First-principles data

We ran r2SCAN+rVV10 on KAs2 (space group C2/m) and found that its closest As–As contact distance is 2.44 Å and its nearest-neighbour K–As distance is 3.44 Å.

We ran r2SCAN on tetragonal La5Zn4Ge (space group P4/mmm) and found that its nearest-neighbour La–Ge distance is 3.15 Å and its nearest-neighbour La–Zn distance is 3.23 Å.

We ran r2SCAN+rVV10 on tetragonal CsLi2BaBr5 (space group P4/mmm) and found that its nearest-neighbour Li–Br distance is 2.46 Å, its nearest-neighbour Ba–Br distance is 3.30 Å and its nearest-neighbour Cs–Br distance is 3.73 Å.

We ran r2SCAN on monoclinic Zr2CoIrSb2 (space group Pm) and found that its nearest-neighbour Co–Sb distance is 2.61 Å, its nearest-neighbour Zr–Co distance is 2.61 Å and its nearest-neighbour Ir–Sb distance is 2.70 Å.

When CaNb2Ir2 (space group I4/mmm) is calculated with r2SCAN, the nearest-neighbour Nb–Ir distance is 2.58 Å and the nearest-neighbour Ca–Ir distance is 3.41 Å.

We ran r2SCAN on Sc2PtSe (space group Cmcm) and found that its nearest-neighbour Sc–Pt distance is 2.69 Å and its nearest-neighbour Sc–Se distance is 2.74 Å.

When tetragonal Fe8Pt (space group I4/mmm) is calculated with r2SCAN, the closest Fe–Fe contact distance is 2.41 Å and the nearest-neighbour Fe–Pt distance is 2.57 Å.

When orthorhombic YNi2Ga3 (space group Cmcm) is calculated with r2SCAN, the nearest-neighbour Ni–Ga distance is 2.35 Å and the nearest-neighbour Y–Ga distance is 3.03 Å.

We ran r2SCAN+rVV10 on orthorhombic Sr2BiSe4 (space group Pbam) and found that its nearest-neighbour Bi–Se distance is 2.81 Å and its nearest-neighbour Sr–Se distance is 3.08 Å.

When monoclinic RbAg2F5 (space group C2/c) is calculated with r2SCAN, the nearest-neighbour Ag–F distance is 2.04 Å and the nearest-neighbour Rb–F distance is 2.88 Å.

We ran r2SCAN+rVV10 on tetragonal AgCuZnSiTe4 (space group I-4) and found that its nearest-neighbour Cu–Te distance is 2.55 Å, its nearest-neighbour Si–Te distance is 2.55 Å, its nearest-neighbour Zn–Te distance is 2.68 Å and its nearest-neighbour Ag–Te distance is 2.72 Å.

When orthorhombic Sr3Zn2Si3 (space group Cmcm) is calculated with r2SCAN, the closest Si–Si contact distance is 2.37 Å, the nearest-neighbour Zn–Si distance is 2.49 Å and the nearest-neighbour Sr–Si distance is 3.12 Å.

We ran r2SCAN on V10Ga6N (space group P-31m) and found that its nearest-neighbour V–N distance is 2.04 Å, its closest V–V contact distance is 2.43 Å and its nearest-neighbour V–Ga distance is 2.52 Å.

When orthorhombic ZrCu7Al5 (space group Imm2) is calculated with r2SCAN, the closest Cu–Cu contact distance is 2.44 Å, the nearest-neighbour Cu–Al distance is 2.47 Å and the nearest-neighbour Zr–Al distance is 2.88 Å.

We ran r2SCAN+rVV10 on orthorhombic K2Ag2HfTe4 (space group C222) and found that its nearest-neighbour Hf–Te distance is 2.74 Å, its nearest-neighbour Ag–Te distance is 2.80 Å and its nearest-neighbour K–Te distance is 3.72 Å.

We ran r2SCAN on orthorhombic Zr2Zn3Al3 (space group Pmmm) and found that its nearest-neighbour Zn–Al distance is 2.85 Å, its closest Zn–Zn contact distance is 2.85 Å and its nearest-neighbour Zr–Al distance is 2.85 Å.